Q: What does PBEsol on HSE06 geometries give for an O vacancy (charge 0; 3.4 Å into the monoclinic HfO2 from the interface; nearest its centre are Hf at 1.9 Å, Hf at 2.0 Å and Hf at 2.1 Å) in a stack of m-phase HfO2(001) on an amorphous SiO2 layer (remark: atoms' shifts narrowly missed their lab check; one small model of the interface)?
A: The defect-induced initial-state O 1s core-level shift for one atom 3.5 Å from the defect center is -0.02 eV and the defect-induced initial-state Hf 4f core-level shift for one atom 3.6 Å from the defect center is 0.03 eV.

Task: estimate the PBEsol on HSE06 geometries result for interstitial H (charge +1; 1.1 Å into the amorphous SiO2 from the interface at the Si face (0001) of 4H-SiC; nearest its centre are H at 0.0 Å, C at 1.1 Å and H at 1.8 Å) in a stack of SiO2 on 4H-SiC(0001) and (000-1) (remark: atoms' shifts narrowly missed their lab check; one small model of the interface).
Answer: initial-state contribution to the defect-induced O 1s binding-energy shift ΔEB of an individual atom 3.1 Å from the defect center (algebraically lower of 2 distinct shifts at that distance) 0.35 eV, defect-induced initial-state O 1s binding-energy shift for one atom 3.1 Å from the defect center (higher-valued of 2 site types at that distance) 0.48 eV, defect-induced initial-state O 1s core-level shift for one atom 3.4 Å from the defect center 0.25 eV, initial-state contribution to the defect-induced O 1s binding-energy shift ΔEB of an individual atom 3.5 Å from the defect center (algebraically lower of 2 distinct shifts at that distance) 0.25 eV, defect-induced initial-state O 1s binding-energy shift for one atom 3.5 Å from the defect center (higher-valued of 2 site types at that distance) 0.44 eV and initial-state contribution to the defect-induced Si 2p binding-energy shift ΔEB of an individual atom 3.5 Å from the defect center (algebraically lower of 2 distinct shifts at that distance) 0.25 eV

Task: estimate the PBEsol on HSE06+D3(BJ) geometries result for an O vacancy (charge +2; 6.4 Å into the amorphous HfO2 from the interface; nearest its centre are O at 0.2 Å, Hf at 2.0 Å and Hf at 2.2 Å) in a stack of non-crystalline HfO2 on top of a single WSe2 monolayer (remark: atoms' shifts narrowly missed their lab check; one small model of the interface; includes a wider rearrangement of the stack; an unsure alignment; atoms move off their sites; the defect has rebonded away from its first site).
Answer: defect-induced initial-state O 1s binding-energy shift for one atom 2.7 Å from the defect center (higher-valued of 2 site types at that distance) 0.14 eV, defect-induced initial-state O 1s core-level shift for one atom 2.8 Å from the defect center 0.16 eV, defect-induced initial-state O 1s core-level shift for one atom 3.0 Å from the defect center 0.30 eV, initial-state contribution to the defect-induced O 1s binding-energy shift ΔEB of an individual atom 3.1 Å from the defect center (algebraically lower of 2 distinct shifts at that distance) 0.10 eV, defect-induced initial-state O 1s binding-energy shift for one atom 3.1 Å from the defect center (higher-valued of 2 site types at that distance) 0.71 eV and defect-induced initial-state Hf 4f core-level shift for one atom 3.1 Å from the defect center 0.11 eV

Q: What does PBEsol on HSE06 geometries give for an O vacancy with added H and F (charge +2; 0.6 Å into the amorphous InGaZnO4 from the interface; nearest its centre are F at 1.1 Å, Al at 1.8 Å and H at 2.1 Å) in a stack of amorphous Al2O3 on amorphous InGaZnO4 (remark: atoms' shifts narrowly missed their lab check; one small model of the interface; includes a wider rearrangement of the stack; an unsure alignment)?
A: The defect-induced initial-state O 1s core-level shift for one atom 3.4 Å from the defect center is 0.12 eV, the defect-induced initial-state O 1s core-level shift for one atom 3.5 Å from the defect center is 0.40 eV, the defect-induced initial-state O 1s core-level shift for one atom 3.6 Å from the defect center is 0.27 eV, the defect-induced initial-state Ga 2p core-level shift for one atom 3.7 Å from the defect center is 0.02 eV, the defect-induced initial-state Al 2p core-level shift for one atom 3.8 Å from the defect center is 0.08 eV and the defect-induced initial-state O 1s core-level shift for one atom 3.8 Å from the defect center is 0.05 eV.

Q: What does PBEsol on HSE06 geometries give for an O vacancy (charge 0; 5.3 Å into the amorphous HfO2 from the interface; nearest its centre are Hf at 2.0 Å, Hf at 2.0 Å and Hf at 2.1 Å) in a stack of HfO2/Si(001) stack (remark: atoms' shifts narrowly missed their lab check; one small model of the interface)?
A: The initial-state contribution to the defect-induced O 1s binding-energy shift ΔEB of an individual atom 3.1 Å from the defect center (algebraically lower of 2 distinct shifts at that distance) is -0.02 eV, the defect-induced initial-state O 1s binding-energy shift for one atom 3.1 Å from the defect center (higher-valued of 2 site types at that distance) is 0.04 eV, the defect-induced initial-state O 1s binding-energy shift averaged over 2 atoms 3.2 Å from the defect center is 0.03 eV, the defect-induced initial-state O 1s core-level shift for one atom 3.4 Å from the defect center is 0.02 eV, the defect-induced initial-state Hf 4f core-level shift for one atom 3.5 Å from the defect center is 0.06 eV and the defect-induced initial-state O 1s core-level shift for one atom 3.5 Å from the defect center is 0.06 eV.

Q: What does PBEsol on HSE06 geometries give for interstitial H (charge +1; 2.0 Å into the amorphous SiO2 from the interface; nearest its centre are H at 0.0 Å, O at 1.0 Å and Si at 2.3 Å) in a stack of amorphous SiO2 with an amorphous Hf0.5Zr0.5O2 overlayer (remark: atoms' shifts narrowly missed their lab check; one small model of the interface)?
A: The defect-induced initial-state O 1s core-level shift for one atom 1.0 Å from the defect center is 2.55 eV, the defect-induced initial-state Si 2p core-level shift for one atom 2.3 Å from the defect center is 1.04 eV, the initial-state contribution to the defect-induced O 1s binding-energy shift ΔEB of an individual atom 2.7 Å from the defect center (algebraically lower of 2 distinct shifts at that distance) is 0.47 eV, the defect-induced initial-state O 1s binding-energy shift for one atom 2.7 Å from the defect center (higher-valued of 2 site types at that distance) is 0.65 eV, the defect-induced initial-state O 1s core-level shift for one atom 2.8 Å from the defect center is 0.47 eV and the defect-induced initial-state Hf 4f core-level shift for one atom 3.0 Å from the defect center is 0.62 eV.

Q: What does PBEsol on HSE06 geometries give for N on O's site with added H (charge +5; spin moment 1 μB; 0.9 Å into the amorphous InGaZnO4 from the interface; nearest its centre are Zn at 1.9 Å, O at 2.2 Å and Ga at 2.4 Å) in a stack of amorphous InGaZnO4 capped with amorphous SiO2 (model no. 2) (remark: atoms' shifts narrowly missed their lab check; one small model of the interface; includes a wider rearrangement of the stack; an unsure alignment; atoms move off their sites)?
A: The defect-induced initial-state O 1s core-level shift for one atom 3.1 Å from the defect center is 2.27 eV, the defect-induced initial-state O 1s core-level shift for one atom 3.2 Å from the defect center is 1.21 eV, the defect-induced initial-state In 3d core-level shift for one atom 3.2 Å from the defect center is 1.48 eV, the defect-induced initial-state In 3d core-level shift for one atom 4.0 Å from the defect center is 1.13 eV, the defect-induced initial-state Si 2p core-level shift for one atom 4.5 Å from the defect center is 1.50 eV and the defect-induced initial-state O 1s core-level shift for one atom 4.8 Å from the defect center is 1.69 eV.

Q: What does PBEsol on HSE06 geometries give for an O vacancy (charge +2; 0.1 Å into the amorphous Al2O3 from the interface; nearest its centre are O at 0.3 Å, Al at 1.8 Å and Zr at 2.2 Å) in a stack of amorphous Al2O3 with an amorphous ZrO2 overlayer (remark: atoms' shifts narrowly missed their lab check; one small model of the interface; includes a wider rearrangement of the stack; atoms move off their sites; the defect has rebonded away from its first site)?
A: The defect-induced initial-state O 1s core-level shift for one atom 3.4 Å from the defect center is 0.50 eV, the defect-induced initial-state O 1s core-level shift for one atom 3.5 Å from the defect center is 0.21 eV, the defect-induced initial-state Al 2p core-level shift for one atom 3.5 Å from the defect center is 0.20 eV and the defect-induced initial-state Al 2p core-level shift for one atom 3.6 Å from the defect center is 0.24 eV.

Task: estimate the PBEsol on r2SCAN geometries result for Ti on Hf's site (2.1 Å into the amorphous HfO2 from the electrode's outer plane; nearest its centre are Ti at 0.0 Å, O at 1.9 Å and N at 2.0 Å) in a stack of amorphous HfO2 between TiN(001) electrodes (remark: atoms' shifts narrowly missed their lab check; one small model of the interface; the stack has a lower, rebuilt form).
Answer: defect-induced initial-state O 1s core-level shift for one atom 1.9 Å from the defect center 0.12 eV, defect-induced initial-state N 1s core-level shift for one atom 2.0 Å from the defect center 0.17 eV, defect-induced initial-state O 1s core-level shift for one atom 2.1 Å from the defect center -0.12 eV, initial-state contribution to the defect-induced O 1s binding-energy shift ΔEB of an individual atom 2.2 Å from the defect center (algebraically lower of 2 distinct shifts at that distance) -0.33 eV, average initial-state O 1s BE shift due to the defect for the 2 atoms in the higher-valued of 2 groups 2.2 Å from its center -0.13 eV and defect-induced initial-state Ti 2p core-level shift for one atom 2.8 Å from the defect center -0.02 eV

Task: estimate the PBEsol on r2SCAN geometries result for La on Zr's site (2.7 Å into the orthorhombic Hf0.5Zr0.5O2 from the electrode's outer plane that the polarization points towards; nearest its centre are La at 0.0 Å, O at 2.3 Å and O at 2.4 Å) in a stack of orthorhombic Hf0.5Zr0.5O2 film between (001)-oriented tungsten electrodes, with 6.0 extra oxygen atoms per square nanometer (remark: atoms' shifts narrowly missed their lab check; one small model of the interface; the stack has a lower, rebuilt form; includes a wider rearrangement of the stack).
Answer: defect-induced initial-state O 1s core-level shift for one atom 2.3 Å from the defect center 0.04 eV, defect-induced initial-state O 1s core-level shift for one atom 2.4 Å from the defect center 0.12 eV, defect-induced O 1s XPS binding energy shift in the initial-state approximation for an atom located 2.5 Å from the center of the defect, ranked 3rd of the 3 types there in descending order of value -0.36 eV, O 1s initial-state CLS induced by the defect, mean over 2 atoms at a distance of 2.5 Å from the defect centre, 2nd highest in value among 3 atom classes at that distance -0.04 eV, defect-induced initial-state O 1s binding-energy shift for one atom 2.5 Å from the defect center (highest value among 3 site types at that distance) 0.61 eV and defect-induced initial-state O 1s core-level shift for one atom 2.6 Å from the defect center -0.21 eV

Task: estimate the PBEsol on HSE06 geometries result for interstitial H (charge -1; 1.8 Å into the amorphous SiO2 from the SiO2/Hf0.5Zr0.5O2 interface nearest the channel's lower face; nearest its centre are H at 0.0 Å, Hf at 1.9 Å and O at 2.6 Å) in a stack of (001) silicon with Hf0.5Zr0.5O2 over an interlayer of SiO2 (remark: atoms' shifts narrowly missed their lab check; one small model of the interface).
Answer: defect-induced initial-state O 1s core-level shift for one atom 3.2 Å from the defect center -0.32 eV, defect-induced initial-state Si 2p core-level shift for one atom 3.3 Å from the defect center -0.36 eV, defect-induced initial-state O 1s binding-energy shift averaged over 2 atoms 3.5 Å from the defect center -0.26 eV, defect-induced initial-state Si 2p core-level shift for one atom 3.5 Å from the defect center -0.40 eV, defect-induced initial-state O 1s core-level shift for one atom 3.6 Å from the defect center -0.42 eV and defect-induced initial-state Si 2p core-level shift for one atom 3.8 Å from the defect center -0.40 eV

Task: estimate the PBEsol on HSE06 geometries result for an O vacancy (charge +2; 1.8 Å into the amorphous HfO2 from the interface; nearest its centre are O at 1.8 Å, Hf at 2.2 Å and O at 2.4 Å) in a stack of amorphous InGaZnO4 with an amorphous HfO2 overlayer (remark: atoms' shifts narrowly missed their lab check; one small model of the interface).
Answer: defect-induced initial-state O 1s core-level shift for one atom 1.8 Å from the defect center 0.90 eV, defect-induced initial-state Hf 4f core-level shift for one atom 2.2 Å from the defect center 0.44 eV, defect-induced initial-state O 1s core-level shift for one atom 2.4 Å from the defect center 0.76 eV, defect-induced initial-state Hf 4f core-level shift for one atom 2.4 Å from the defect center 0.48 eV, defect-induced initial-state O 1s core-level shift for one atom 2.5 Å from the defect center 0.50 eV and defect-induced initial-state Hf 4f core-level shift for one atom 2.5 Å from the defect center 0.09 eV

Task: estimate the PBEsol on HSE06 geometries result for an O vacancy with added N (charge +5; 1.6 Å into the amorphous In2O3 from the interface; nearest its centre are N at 0.0 Å, O at 1.2 Å and O at 1.2 Å) in a stack of amorphous HfO2 on amorphous In2O3 (remark: atoms' shifts narrowly missed their lab check; one small model of the interface; includes a wider rearrangement of the stack; atoms move off their sites).
Answer: defect-induced initial-state O 1s core-level shift for one atom 3.1 Å from the defect center 0.75 eV, defect-induced initial-state In 3d core-level shift for one atom 3.1 Å from the defect center 0.79 eV, defect-induced initial-state O 1s core-level shift for one atom 3.2 Å from the defect center 1.02 eV, defect-induced initial-state Hf 4f core-level shift for one atom 3.3 Å from the defect center 0.56 eV, initial-state contribution to the defect-induced O 1s binding-energy shift ΔEB of an individual atom 3.4 Å from the defect center (algebraically lower of 2 distinct shifts at that distance) 0.43 eV and defect-induced initial-state O 1s binding-energy shift for one atom 3.4 Å from the defect center (higher-valued of 2 site types at that distance) 0.61 eV

Task: estimate the PBEsol on HSE06 geometries result for interstitial H (charge 0; spin moment 1 μB; 1.4 Å into the amorphous SiO2 from the Si0.75Ge0.25/SiO2 interface at the channel's lower face; nearest its centre are H at 0.0 Å, Si at 1.5 Å and H at 2.4 Å) in a stack of HfO2/SiO2 on Si0.75Ge0.25(001) strained to Si (remark: atoms' shifts narrowly missed their lab check; one small model of the interface; the alloy is an ordered stand-in).
Answer: defect-induced initial-state O 1s binding-energy shift averaged over 2 atoms 3.6 Å from the defect center 0.01 eV, defect-induced initial-state Si 2p core-level shift for one atom 3.6 Å from the defect center 0.01 eV, defect-induced initial-state O 1s binding-energy shift averaged over 2 atoms 3.8 Å from the defect center 0.01 eV and defect-induced initial-state Si 2p binding-energy shift averaged over 2 atoms 3.9 Å from the defect center 0.01 eV

Task: estimate the PBEsol on r2SCAN geometries result for Al on Ru's site (in the electrode's outer plane; nearest its centre are Al at 0.0 Å, O at 1.9 Å and Ru at 2.7 Å) in a stack of Ru(0001)/amorphous SiO2/Ru(0001) with an excess of 1.1 O atoms nm⁻² (remark: atoms' shifts narrowly missed their lab check; one small model of the interface).
Answer: defect-induced initial-state O 1s core-level shift for one atom 1.9 Å from the defect center -0.10 eV, defect-induced Ru 3d XPS binding energy shift in the initial-state approximation for an atom located 2.7 Å from the center of the defect, ranked 3rd of the 3 types there in descending order of value -0.29 eV, defect-induced ΔEB(Ru 3d) (initial state, one atom 2.7 Å from the defect center, 2nd highest of 3 distinct values there) -0.18 eV, defect-induced initial-state Ru 3d binding-energy shift for one atom 2.7 Å from the defect center (highest value among 3 site types at that distance) -0.10 eV, defect-induced Ru 3d XPS binding energy shift in the initial-state approximation for an atom located 2.8 Å from the center of the defect, ranked 3rd of the 3 types there in descending order of value -0.29 eV and Ru 3d initial-state CLS induced by the defect, mean over 3 atoms at a distance of 2.8 Å from the defect centre, 2nd highest in value among 3 atom classes at that distance -0.16 eV

Task: estimate the PBEsol on r2SCAN geometries result for interstitial H (4.0 Å into the amorphous HfO2 from the electrode's outer plane; nearest its centre are H at 0.0 Å, Hf at 1.9 Å and Hf at 1.9 Å) in a stack of pair of (001) TiN electrodes separated by amorphous HfO2 and amorphous SiO2 (stack enriched in O by 1.7 atoms/nm²) (remark: atoms' shifts narrowly missed their lab check; one small model of the interface; the stack has a lower, rebuilt form; includes a wider rearrangement of the stack).
Answer: initial-state contribution to the defect-induced O 1s binding-energy shift ΔEB of an individual atom 3.4 Å from the defect center (algebraically lower of 2 distinct shifts at that distance) -0.20 eV, defect-induced initial-state O 1s binding-energy shift for one atom 3.4 Å from the defect center (higher-valued of 2 site types at that distance) -0.04 eV, defect-induced initial-state O 1s core-level shift for one atom 3.5 Å from the defect center -0.13 eV and defect-induced initial-state Hf 4f core-level shift for one atom 3.5 Å from the defect center 0.06 eV

Q: What does PBEsol on HSE06 geometries give for a Si dangling bond (backed by three O) with P in place of the Si (charge 0; 4.3 Å into the amorphous SiO2 from the interface; nearest its centre are P at 0.0 Å, O at 1.6 Å and O at 1.6 Å) in a stack of SiO2/Si(110) stack (remark: atoms' shifts narrowly missed their lab check; one small model of the interface)?
A: The defect-induced initial-state O 1s binding-energy shift averaged over 3 atoms 1.6 Å from the defect center is 0.27 eV, the defect-induced initial-state Si 2p core-level shift for one atom 2.8 Å from the defect center is 0.09 eV, the defect-induced initial-state Si 2p core-level shift for one atom 3.1 Å from the defect center is 0.10 eV, the defect-induced initial-state Si 2p core-level shift for one atom 3.2 Å from the defect center is 0.11 eV, the defect-induced initial-state O 1s core-level shift for one atom 3.2 Å from the defect center is 0.01 eV and the defect-induced initial-state O 1s core-level shift for one atom 3.5 Å from the defect center is 0.05 eV.

Task: estimate the PBEsol on HSE06+D3(BJ) geometries result for an O dangling bond (backed by one Al) (charge -1; 1.4 Å into the amorphous Al2O3 from the interface; nearest its centre are O at 0.0 Å, H at 1.6 Å and Al at 1.7 Å) in a stack of amorphous Al2O3 on monolayer WSe2 (remark: atoms' shifts narrowly missed their lab check; one small model of the interface; includes a wider rearrangement of the stack; a bond of the stack has broken).
Answer: initial-state contribution to the defect-induced O 1s binding-energy shift ΔEB of an individual atom 3.0 Å from the defect center (algebraically lower of 2 distinct shifts at that distance) -0.54 eV, defect-induced initial-state O 1s binding-energy shift for one atom 3.0 Å from the defect center (higher-valued of 2 site types at that distance) -0.05 eV, defect-induced initial-state Al 2p core-level shift for one atom 3.1 Å from the defect center -0.25 eV, defect-induced initial-state O 1s core-level shift for one atom 3.3 Å from the defect center -0.19 eV, defect-induced initial-state Al 2p core-level shift for one atom 3.3 Å from the defect center -0.56 eV and defect-induced initial-state Se 3d binding-energy shift averaged over 2 atoms 3.4 Å from the defect center -0.17 eV